Computed values

1. CH$_3$ on α-cristobalite SiO$_2$(101) with 4.9 single silanols per nm², coverage 0.61 per nm², intact: HSE06-D3//r²SCAN+rVV10 (remark: the same calculation in r2SCAN+rVV10 missed its lab check) adsorption energy, negative when adsorption is favourable -0.25 eV
2. atomic I adsorbed on Al-terminated θ-CuAl2(001) precovered with 13.7 O per nm², 1.46 nm² cell: RPBE//rev-vdW-DF2 (remark: the same calculation in rev-vdW-DF2 missed its lab check on clean surfaces; the surface itself rearranges; the layer rearranges into a lower form than its reference; the layer has a lower arrangement that the search missed; may include a further rebuilding of the surface) surface binding energy of the adsorbate, E$_b$ (negative if bound) -2.93 eV, shift in adsorption energy vs. the clean surface (positive if weaker) -0.54 eV
3. Zn(N(CH3)2)(C2H5) adsorbed on Mo(110): optB88-vdW//rev-vdW-DF2 (remark: the same calculation in rev-vdW-DF2 missed its lab check) surface binding energy of the adsorbate, E$_b$ (negative if bound) -2.76 eV, E$_f$ (vs. Zn(s), CH$_4$(g), NH$_3$(g), H$_2$(g)) 1.65 eV
4. CH$_2$CHCHCCCH$_2$ on Al/Ir-terminated IrAl(110): r²SCAN+rVV10//rev-vdW-DF2 (remark: the same calculation in rev-vdW-DF2 missed its lab check) surface binding energy of the adsorbate, E$_b$ (negative if bound) -4.04 eV, energy of formation from CH$_4$(g) and H$_2$(g) 6.37 eV
5. N adatom on H-terminated Si(110) (one H per top-layer Si atom), coverage 0.80 per nm²: rev-vdW-DF2//r²SCAN+rVV10 (remark: not checked against measurements; at best metastable, as a reacted form is lower in r2SCAN+rVV10; a bond of the surface opens) adsorption energy, negative when adsorption is favourable -4.30 eV, ΔE$_{ads}$ relative to ½ N$_2$(g) 0.86 eV
6. H2O adsorbed on fluorinated bixbyite In2O3(111), with 10.1 F per nm², coverage 0.56 per nm², intact: r²SCAN+rVV10 (remark: not checked against measurements; one of several forms of this termination; a bond of the surface opens) adsorption energy, negative when adsorption is favourable -1.42 eV
7. acetic acid adsorbed on bare AlN(10-10), coverage 1.08 per nm², intact: rev-vdW-DF2//r²SCAN+rVV10 (remark: not checked against measurements; at best metastable, as a reacted form is lower in r2SCAN+rVV10) adsorption energy, negative when adsorption is favourable -2.06 eV
8. HCl adsorbed on hydroxylated bixbyite Y2O3(111), with 3.1 bridging OH per nm², coverage 0.52 per nm², intact: rev-vdW-DF2//r²SCAN+rVV10 (remark: not checked against measurements; at best metastable, as a reacted form is lower in r2SCAN+rVV10) adsorption energy, negative when adsorption is favourable -0.29 eV